Simulation summary

crystal; case; method; remark; result
5-atom In nanocluster on the CH3-capped Si(111) surface, one CH3 per top Si atom; lowest-energy non-flat-lying structure; r2SCAN+rVV10; -; "shortest In-In internuclear distance in the cluster 2.81 Å; distance to the nearest surface H atom 2.90 Å; total Bader charge of the cluster 0.08 e; net Hirshfeld spin moment of the cluster 0.9 μ_B; adhesion energy relative to the free cluster frozen in its supported geometry (positive = bound) 0.66 eV"
In_4/InP(110) (clean surface); lowest-energy flat-lying configuration; r2SCAN+rVV10; the flat form isn't level; "shortest In-In internuclear distance in the cluster 3.00 Å; distance to the nearest surface P atom 2.70 Å; total Bader charge of the cluster 1.15 e; net Hirshfeld spin moment of the cluster 0.0 μ_B; adhesion energy relative to the free cluster frozen in its supported geometry (positive = bound) 5.66 eV"
In_5 adsorbed on pristine CoSi2(111) with an outermost Si-Co-Si trilayer; lowest-energy flat-lying configuration; r2SCAN+rVV10; "the flat form may be barely stable, or a saddle; the flat form isn't level"; "shortest In-In internuclear distance in the cluster 2.87 Å; distance to the nearest surface Si atom 2.70 Å; total Bader charge of the cluster 1.70 e; net Hirshfeld spin moment of the cluster 0.0 μ_B; adhesion energy relative to the free cluster frozen in its supported geometry (positive = bound) 10.21 eV"
In_4/TaC(100) (clean surface); lowest-energy flat-lying configuration; r2SCAN+rVV10; -; "shortest In-In internuclear distance in the cluster 3.20 Å; distance to the nearest surface C atom 2.40 Å; total Bader charge of the cluster 0.45 e; net Hirshfeld spin moment of the cluster 0.0 μ_B; adhesion energy relative to the free cluster frozen in its supported geometry (positive = bound) 6.61 eV"